* Ir8GeSi7 (R3): vdW-DF-cx calculated bandgap energy 0.00 eV
* Lu1 N3 Sc2 (Immm), uniaxial [001] strain of +1.6%: GGA-PBE minimum optical phonon frequency ω_min at the Γ point (imaginary modes negative) 154.8 cm⁻¹